r2SCAN-D4/SMD//B3LYP-D4 with no outer waters and a literature proton hydration energy gives the aqueous equilibrium [Te(C3H2O4)(OH)5]⁻ ⇌ [TeO(C3H2O4)(OH)4]²⁻ + H⁺ (ligand, in any protonation state: malonate) (remark: the same calculation in ωB97M-V/SMD missed its lab check; the method's mean absolute error on like measurements is 4.0 log units) a −log₁₀ Ka (T = 25 °C) of 8.4. binary-encounter-Bethe (BEB) theory on Hartree-Fock orbitals with an ωB97M-V threshold gives gaseous SiH2BrI (name: bromoiodosilane) (remark: this method missed its lab check) a peak value of the total electron ionisation cross-section Q_ion of 13.0 Å². optB88-vdW on rev-vdW-DF2 geometries predicts that an ordered monolayer of the amine C12H27N (R-NH2 → RNH2*, R = dodecyl) on bare Ta(110) surface (grafting density 4.35 molecules/nm², 1 per simulation cell) (remark: not checked against measurements; noisy by about 0.05 eV) has a work function of the bare surface of 4.99 eV. RPBE on rescaled r2SCAN geometries predicts that one oxygen atom introduced into the amorphous Ru70Ta30 structure (mean over supercells, 50 % occupancy of the lowest-energy site vs. ideal triplet O2 gas) (remark: not checked against measurements; the glass itself settled at a site, which makes this unsure; a most stable site has a host atom moved to another place, and a lower one may have been missed; a learned potential made the glass) has a log₁₀(P_gas/1 bar) at T = 25 °C of -64.1, a log₁₀(P_gas/1 bar) at T = 100 °C of -49.4 and a log₁₀(P_gas/1 bar) at T = 400 °C of -23.4. binary-encounter-Bethe (BEB) theory on G0W0 levels//ωB97X-D3(BJ) predicts that gaseous ReO (name: rhenium monoxide) (remark: not checked against measurements; a ground state's spin is unsure; lacks the spin-orbit correction) has a total electron-impact ionization cross section Q_ion(8 eV) of 0.00694 Å², a total electron-impact ionization cross section Q_ion(10 eV) of 0.443 Å², a total electron-impact ionization cross section Q_ion(12 eV) of 1.17 Å², a total electron-impact ionization cross section Q_ion(15 eV) of 2.32 Å², a total electron-impact ionization cross section Q_ion(20 eV) of 4.11 Å² and a total electron-impact ionization cross section Q_ion(30 eV) of 6.15 Å². PBE0-D3(BJ) on r2SCAN+rVV10 geometries predicts that the reaction Ga-O + HBr → Ga-Br + H-O of one molecule with one Ga-O bond in amorphous InGaZnO4 (at one 1.91 Å bond picked for a low product, with the attacked Ga bonded to 5 O, and the leaving O to 3 Ga at angles of 125° and 131° to the bond) (remark: a learned potential made the glass; the molecule falls apart with no barrier) has a calculated cell bandgap at the Γ point after the reaction of 3.25 eV. LC-ωPBE-D3(BJ)/SMD//B3LYP-D4 predicts that the rupture of the Si–N bond of Si(NH2)3-N(SiH3)2 (a molecular model of silicon nitride) by the OH⁻ anion together with the N(CH3)4⁺ cation in water (associative mechanism, 3 additional explicit waters, preformed etchant complex at 1 mol/L) (remark: this method missed its lab check; no saddle was found, so a constrained structure stands in for it) has a Gibbs free energy change ΔG on going from the separated reactants to the second TS (Si–N scission) at 25 °C of 57.0 kJ/mol. ωB97X-D3(BJ) predicts that the saddle point for the gas-phase SiH(CH3)3 + HBr → SiBr(CH3)3 + H2 protonolysis reaction (S = 0 pathway) has a forming H-H bond distance of 0.85 angstrom and a Mayer bond order of the forming H-H bond of 0.56. RPBE predicts that diffusion of the pair of substitutional S and a vacancy on Al sites along the Σ3 (112)[1-10] symmetric tilt grain boundary in CsCl-type NiAl (remark: not checked against measurements; may depend on the cell's width; the defect's lowest form includes an antisite, and might come apart) has a defect formation energy at the boundary minus that of the same defect in bulk NiAl of -0.59 eV. DFT-LDA predicts that polar orthorhombic (Pca21) Hf0.5Zr0.5O2 with Sr on 3.12% of the cation sites, compensating vacancies on 1.56% of the O sites and uncompensated vacancies on 1.56% of the O sites (stress-free, one quasi-random Zr16Hf15SrO62 cell, single domain, axis 1 the long one and 3 along the polarization as counted from fluorite) (remark: not checked against measurements) has an elastic stiffness coefficient c44 (Voigt notation) of 83 GPa, an elastic stiffness coefficient c55 (Voigt notation) of 85 GPa and an elastic stiffness coefficient c66 (Voigt notation) of 120 GPa. DFT (r2SCAN) gives a Ga dangling bond (backed by three As) near the interface of Al2O3 on In0.5Ga0.5As(110) (1.2 Å into the In0.5Ga0.5As from interface 1, the upper (110) face of In0.5Ga0.5As against Al2O3, total charge 0, reaction: Ga-H + H2O → Ga-OH + H2) (remark: one path at one site in one model; the products have a lower arrangement; not checked against measurements) a barrier height for the reverse reaction of 0.85 eV and a ΔE_rxn of -0.04 eV. rev-vdW-DF2 predicts that the elementary step cyclo[C(CH3)CH2CH2CH2CH]* → cyclo[C(CH3)CH2CH2CHCH]* + H* on the Ir(100) surface has a carbon-hydrogen distance in the activated complex (bond being broken) of 1.49 angstrom, an absolute value of the transition-state imaginary frequency, frozen slab of 769 cm^-1, a net adsorbate charge at the transition state from Bader analysis of 0.00 e and a zero-point energy correction to the forward activation energy of -0.11 eV. HSE06 on r2SCAN+rVV10 geometries predicts that single layer Pb2SeTe of SnS type (upper: Pb and Se, lower: Pb and Te) (after relaxation of an initially polar structure) (remark: not checked against measurements) has an in-plane 2D polarization of 122 pC/m, an electrostatic potential difference (top vacuum minus bottom vacuum) of 0.158 V and an effective charge per metal atom averaged over the polar displacement of 4.6 e. LAK on r2SCAN geometries gives heavily I-doped In2O3 (Ia-3) with 1.04% substitution on the O sublattice (4.8×10²⁰ cm⁻³) (periodic neutral impurities, r2SCAN lattice of the undoped host, spin-orbit coupling neglected) (remark: not checked against measurements) a calculated lowest in-gap impurity band centre, E − E_VBM of 0.07 eV, a calculated bottom of the lowest impurity band in the gap, above the valence band edge of 0.06 eV, a calculated top of the lowest impurity band in the band gap, measured from the valence band maximum of 0.090 eV, a percent occupancy of the lowest impurity band in the forbidden gap of 100 %, an I site-projected fraction of the lowest impurity band in the gap of 16 % and a share on I's neighbours of the lowest impurity band in the gap of 3 %. ωB97M-V//r2SCAN+rVV10 predicts that the reaction O-H* + O-Co(C5H5)* → (O)2Co* + CpH (later ligand exchange; following O-H* + CoCp2 → O-Co(C5H5)* + CpH; the grafted Co is bonded to one O and two OH of the surface) on hydroxylated α-Al2O3 substrate, (0001) face, bridging OH site density 15.3 nm⁻² (1.37 nm² surface cell) (remark: r2SCAN+rVV10 missed its lab check on barriers; a spin crossing wasn't calculated; the path ends above the lowest product, and the step's own rise may be far lower; the reference surface isn't in its lowest form; the surface rearranged as it relaxed) has a max(Ej − Ei) over all states i and later states j of the reaction path, including the desorbed state of 2.66 eV. RPBE on rescaled r2SCAN geometries predicts that a freestanding (110) thin film (t = 1.06 nm) of OsAl intermetallic (space group Pm-3m, no. 221) (5-layer slab) (remark: this method missed its lab check on elements' work functions) has a WF of 4.75 eV. rev-vdW-DF2 predicts that an ordered monolayer of the carboxylic acid C12H24O3 (R-COOH → RCOO* + H*, R = 11-hydroxyundecyl, H* on a surface anion) on clean wurtzite ZnO(10-10) slab (grafting density 4.47 molecules/nm², 3 per simulation cell) has a N_gauche in the tails of 0 per cell, a mean number of surface anchoring bonds of 1.33 per molecule and a mean bond length between adsorbate O and surface Zn of 1.97 angstrom. RPBE//r2SCAN+rVV10 gives the reaction Ti* + 2 B(CH3)3(g) → [2 B in Ti's place, with 2 CH3 adsorbed]* + Ti(CH3)4(g) at a top Ti atom (originally bonded to 5 O) on adsorbate-free rutile-type TiO2(110) (1.15 nm² surface cell) (remark: not checked against measurements; a state may be metastable; sensitive to the slab's thickness) a conversion energy ΔE_conv of 2.94 eV. r2SCAN-D4/SMD//B3LYP-D4 predicts that aqueous hydrolysis of the silicon–nitrogen bond by H2O in silicon nitride modeled as the Si(NH2)3-NH2 cluster (no additional explicit waters, 1 M etchant, associative pathway) (remark: this method missed its lab check) has a ΔG of the reactant complex vs. separated reactants (25 °C) of 0.7 kJ/mol, a relative Gibbs energy of TS1 (Si-O bond forming and H transfer, 25 °C, separated reactants taken as zero) of 93.2 kJ/mol, a G(adduct intermediate) − G(separated reactants) at 25 °C of -3.5 kJ/mol, a Gibbs free energy change ΔG on going from the separated reactants to the second TS (Si–N scission) at 25 °C of -0.5 kJ/mol and a free energy of the product complex with respect to the isolated reactants at 25 °C of -47.2 kJ/mol. hybrid DFT (HSE06) gives substitutional Al on the Se site in freestanding 2H-MoSe2 monolayer (remark: a charge is only barely stable; such values missed their lab check) a (+1/0) charge transition level above the VBM of 0.12 eV, a (+1/0) charge transition level below the CBM of 1.86 eV and a (+1/0) charge transition level relative to the vacuum level of -5.60 eV. RPBE+D4 predicts that interstitial F at the coincidence interface of NiAl(110) with two sheets of graphene (a single solute atom per 1.04 nm², 9:20 in-plane cell ratio, misoriented by 30°, graphene strained 0.8%/-1.2%) (remark: not checked against measurements; an idealized interface, with no sites tried inside the graphene) has a segregation energy of the most favorable segregation site, with respect to an interstitial site in bulk NiAl (negative for binding) of -3.89 eV. r2SCAN with HSE06 band edges gives a Cd substitutional on Hf in tetragonal hafnium oxide (remark: a further charge may be stable) an upper limit of the stable charge-state range of 0.00 e and a minimum stable charge state of -2 e. hybrid DFT (HSE06) gives O interstitial (O_i) near the interface, o-Hf0.5Zr0.5O2(100) on a-Al2O3 (4.1 Å into the amorphous Al2O3 from interface 1, bonded to 3 Al at charge 0, bonded to 3 Al at charge -2, Fermi level at the VBM of orthorhombic Hf0.5Zr0.5O2, against O2 molecules) (remark: one site in one model; the defect moves or rebonds away from this site; not checked against measurements) an E_f (q = 0) of 0.92 eV. DFT (PBEsol) gives the band of the in-plane vibration of H bonded to three Mo (mixed with the up-and-down vibration of H bonded to three Mo; the higher in wavenumber of 2 such; one mode per cell) at the reacting site after the step H2S → SH* + H* (H2S dissociates at a bond to H) on Mo(110), with half a layer of O in threefold hollows (2×1) (1.1 nm² cell) (remark: such values missed their lab check in r2SCAN+rVV10; the product may have lower forms) a wave number (harmonic) of 843 cm^-1. LAK + Landauer transport predicts that Ni substituting for Ti at the (113) twin boundary in C54 TiSi2 (1.4 solute atoms per nm², with a the shortest axis and c the longest) (remark: the same calculation in r2SCAN missed its lab check on pure metals' clean boundaries; may not be converged) has an impurity-induced excess boundary resistance (resistance × area) of 0.090 fΩ m², an area-specific resistance of 1.75 fΩ m², a ⟨R⟩, average electron reflection probability of 51.4 % and an area-normalized Landauer conductance of 0.2939 ×10¹⁵ S/m². LC-ωPBE-D3(BJ)/SMD//B3LYP-D4 predicts that the aqueous cleavage of the Ge-F bond of Ge(OH)3-F by HF (3 further explicit waters, etchant at 1 mol/L, associative path) (remark: this method missed its lab check; the change with temperature is unreliable) has a log₁₀(k_TST/s⁻¹) per bond (80 °C, [etchant] = 1 M) of 6.9. RPBE//r2SCAN+rVV10 predicts that the reaction F(g) → F(surface) on F/Au(111) with 13.7 F atoms nm⁻² adsorbed on the originally clean surface (0.87 nm² surface cell) (remark: r2SCAN+rVV10 missed its lab check; a rebuilt layer, which a real surface needn't reach) has a mean differential reaction energy over the range from zero to this coverage of -2.28 eV. r2SCAN+rVV10 predicts that the reaction O-InMe(dmp)* + NH3 → O-In(NH2)(dmp)* + CH4 (co-reactant's ligand exchange; following O-H* + InMe2(dmp) → O-InMe(dmp)* + CH4; the grafted In is bonded to one O of the surface; dmp = 3-dimethylaminopropyl) on OH-terminated α-cristobalite SiO2(101) with 4.9 OH nm⁻² as single silanols (1.63 nm² supercell) has a zero-point energy correction to the activation barrier from the adsorbed state of -0.12 eV, a zero-point correction to ETS − E(separated reactants) of -0.01 eV and a ZPE correction to E_ads (before reaction) of 0.10 eV. DFT (r2SCAN) predicts that an In atom (neighbours O at 2.16, 2.20, 2.21, 2.22 and 2.49 Å; H at 1.81 Å; nearest metal Ga at 3.02 Å; 1.81 Å from the defect) at an O vacancy with one H 2.1 Å away (charge -1; as H on metal; the missing O was bonded to 1 In and 2 Ga; the metals nearest to the vacant site are Ga at 1.6 Å, Ga at 1.6 Å, In at 2.3 Å, Ga at 3.5 Å and Ga at 3.8 Å) in a-InGaZnO (In:Ga:Zn = 2:3:1) (remark: not checked against measurements; a learned potential made the glass; metals trap two of the electrons, and in HSE06 such forms are almost never as stable as charge +1; without the cell's charged background, about 0.2 eV higher per unit of positive charge; with the core hole its sign may differ) has an initial-state In 1s core-level binding energy shift relative to the In average in the defect-free film of 0.31 eV and an initial-state indium 1s core-electron binding energy minus that of the same atom without the defect of -0.30 eV. hybrid DFT (HSE06) gives H interstitial close to the Ge(001)/SiO2 interface (z = 2.4 Å into a-SiO2 (z = 0 at interface 2), nearest bonded atoms 1 O at q = +1 and 1 H at q = -1) (remark: one site in one model; one charge is only metastable; the defect moves or rebonds away from this site; its depth differs with its charge; this method missed its lab check; includes rebonding) a total mass-weighted displacement, +1/0 of 7.2 amu^½ Å. DFT (PBEsol) gives B at the coincidence interface of Cu(111) with Ta-terminated rock-salt TaN(111) (one solute atom per 0.72 nm², matched at 13:9 surface cells, rotated by 13.9°, TaN strained by -2.3% and -2.3%) (remark: not checked against measurements; an idealized interface, with no sites tried inside the TaN; the partner has distorted) a lowest segregation energy, referenced to an interstitial site in bulk Cu (negative values favour segregation) of -1.78 eV. DFT (PBEsol) predicts that As on O's site in bixbyite In2O3 (space group Ia-3) (charge +3, As relaxed off the site, like an interstitial beside a vacancy) has a distance r(As–O) to the nearest O (counting atoms neighbouring As or its initial position) of 1.84 angstrom, a stretching constant k(As–O) for the nearest O among atoms neighboring As or its starting site of 13.6 eV/Å², a 2nd shortest As–O distance, counting neighbors of As and of its unrelaxed position of 1.85 angstrom, an As–O stretching force constant for the 2nd nearest O atom among the neighbors of As and of its initial site of 12.9 eV/Å², a distance r(As–In) to the nearest In (counting atoms neighbouring As or its initial position) of 2.55 angstrom and a stretching constant k(As–In) for the nearest In among atoms neighboring As or its starting site of 8.2 eV/Å².